* Σ3 (55-1)/(117) [1-10] asymmetric tilt grain boundary in copper, fcc phase: r2SCAN (remark: this method missed its lab check) grain boundary formation energy 0.557 J/m2, excess volume per area, ΔV/A 0.14 Å